compound & space group & case & method & remark & result & experiment \\
\hline
MnRh$_{2}$S$_{4}$ & Fd$\bar{3}$m & - & vdW-DF2 & - & hole effective mass (harmonic mean over directions) 1.291 mₑ; G$_{Hill}$ 36.90 GPa; E$_{VRH}$ 95.81 GPa; largest atomic spin magnetic moment 3.898 Bohr magnetons; ν$_{H}$ 0.298 & - \\
SbNO & I212121 & -3% uniaxial strain along [001] & MS2 & - & hole effective mass (harmonic mean over directions) 3.803 mₑ & - \\
cadmium monosulfide & P6$_{3}$mc & - & GLLB-SC & - & hole effective mass (harmonic mean over directions) 0.408 mₑ & CdS (wurtzite, zincblende): hole mass 0.8 m_e (300 K) \\
ordered In$_{0.6}$Al$_{0.4}$P$_{0.4}$As$_{0.6}$ & Imm2 & - & DFT (PBEsol) & - & hole effective mass (harmonic mean over directions) 0.140 mₑ & - \\
W$_{2}$CrS$_{4}$Se$_{2}$ & P3m1 & - & TASK & - & hole effective mass (harmonic mean over directions) 1.044 mₑ & - \\
CsBe$_{4}$P$_{3}$ & P4/mmm & - & mBEEF & - & hole effective mass (harmonic mean over directions) 0.358 mₑ & - \\
ScTlTe$_{2}$O$_{8}$ & P$\bar{3}$m1 & - & DFT (PBEsol) & doubtful & hole effective mass (harmonic mean over directions) 2.098 mₑ & - \\
ordered In$_{0.2}$Ga$_{0.8}$P$_{0.4}$As$_{0.6}$ & Imm2 & -3% uniaxial strain along [010], other dimensions held & r2SCAN meta-GGA & - & hole effective mass (harmonic mean over directions) 0.309 mₑ & - \\
K$_{5}$HF$_{4}$ & R$\bar{3}$m & - & r2SCAN meta-GGA & - & hole effective mass (harmonic mean over directions) 4.248 mₑ & - \\
CdAuF$_{5}$ & P$\bar{1}$ & -0.75% biaxial strain in the (001) plane & r2SCAN meta-GGA & - & hole effective mass (harmonic mean over directions) 1.905 mₑ; strain energy per atom 0.408 meV/atom; mean in-plane stress (negative in compression) -0.546 GPa & - \\
Li$_{2}$MgSiS$_{4}$ & I$\bar{4}$ & -1% biaxial strain in the (001) plane & r2SCAN meta-GGA & doubtful & hole effective mass (harmonic mean over directions) 1.526 mₑ & - \\
Rb$_{3}$K$_{2}$AuSb$_{2}$ & R$\bar{3}$m & - & DFT (PBEsol) & doubtful & hole effective mass (harmonic mean over directions) 0.858 mₑ & - \\
CaZrSeO$_{6}$ & P312 & -1.6% biaxial strain in the (11-20) plane & r2SCAN meta-GGA & doubtful & hole effective mass (harmonic mean over directions) 4.928 mₑ & - \\
1T-SnSe2 & P-3m1 & +1.5% biaxial strain in the (10-10) plane & r2SCAN+rVV10 & - & hole effective mass (harmonic mean over directions) 1.227 mₑ; strain energy per atom 2.381 meV/atom; mean in-plane stress (negative in compression) 1.013 GPa & - \\
orthorhombic WSnO$_{4}$ & - & - & r2SCAN meta-GGA & - & hole effective mass (harmonic mean over directions) 1.825 mₑ & - \\
InBiNb2O8 & I-4 & - & mBJ & - & hole effective mass (harmonic mean over directions) 1.549 mₑ & - \\
wurtzite-derived beryllium silicon nitride & - & -1.5% biaxial strain in the (010) plane, other dimensions held & TASK & - & hole effective mass (harmonic mean over directions) 0.646 mₑ & - \\
Fr$_{3}$HI$_{2}$ & P$\bar{3}$m1 & - & r2SCAN meta-GGA & doubtful & hole effective mass (harmonic mean over directions) 8.231 mₑ & - \\
ordered Al$_{0.5}$In$_{0.5}$P$_{0.5}$Sb$_{0.5}$ & Pm & - & r2SCAN+rVV10 & - & hole effective mass (harmonic mean over directions) 0.190 mₑ & - \\
TeSe$_{3}$O & P1 & at 4 GPa & DFT (PBEsol) & doubtful & hole effective mass (harmonic mean over directions) 0.513 mₑ & - \\
K$_{6}$Fe$_{2}$O$_{5}$ & Cm & +0.8% uniaxial strain along [001] & DFT (PBEsol) & doubtful & hole effective mass (harmonic mean over directions) 6.763 mₑ & - \\
SrCu$_{3}$InS$_{4}$ & Ama2 & - & r2SCAN meta-GGA & - & hole effective mass (harmonic mean over directions) 0.811 mₑ; median photon energy of the optical transitions 5.176 eV & - \\
BePbHgSe3 & Cm & - & TM & - & hole effective mass (harmonic mean over directions) 0.719 mₑ & - \\
NaHTe & P2$_{1}$/m & - & BEEF-vdW & - & hole effective mass (harmonic mean over directions) 0.717 mₑ; G$_{Hill}$ 7.05 GPa; E$_{VRH}$ 18.31 GPa; ν$_{H}$ 0.298; longitudinal wave velocity of the polycrystalline aggregate 2.698 km s⁻¹ & - \\
RbK2Cu3Bi2 & R-3m & - & DFT (PBEsol) & - & hole effective mass (harmonic mean over directions) 0.506 mₑ; G$_{Hill}$ 11.26 GPa; E$_{VRH}$ 28.54 GPa; elastic stiffness coefficient c$_{11}$ 34.58 GPa; elastic stiffness coefficient c$_{12}$ 13.48 GPa & - \\
C$_{4}$H$_{8}$CuN$_{2}$O$_{4}$ & P2$_{1}$/c & - & r2SCAN+D3(BJ) & - & hole effective mass (harmonic mean over directions) 4.400 mₑ; largest atomic spin magnetic moment 0.667 Bohr magnetons & - \\
NaO2Br & C2/c & on the lattice of NaO2Cl & v2-sregTM & - & hole effective mass (harmonic mean over directions) 3.295 mₑ & - \\
LiCd$_{2}$GaS$_{4}$ & I$\bar{4}$ & +3% biaxial strain in the (001) plane & mBEEF & - & hole effective mass (harmonic mean over directions) 0.621 mₑ & - \\
SrAg2SiS3Se & P1 & - & TASK & - & hole effective mass (harmonic mean over directions) 0.424 mₑ & - \\
ordered Ge$_{0.75}$Si$_{0.25}$C & P$\bar{6}$m2 & +1% uniaxial strain along [11-20] & rev-vdW-DF2 & - & hole effective mass (harmonic mean over directions) 0.595 mₑ; strain energy per atom 1.878 meV/atom; applied uniaxial stress (σ > 0 for tension) 3.995 GPa & - \\
lutetium sesquisulfide & R$\bar{3}$m & +2% biaxial strain in the (0001) plane & rev-vdW-DF2 & - & hole effective mass (harmonic mean over directions) 0.779 mₑ; strain energy per atom 7.004 meV/atom; mean in-plane stress (negative in compression) 2.312 GPa & - \\
C$_{2}$F$_{6}$Zn & P2$_{1}$/c & at 2 GPa & r2SCAN+D3(BJ) & doubtful & hole effective mass (harmonic mean over directions) 3.162 mₑ & - \\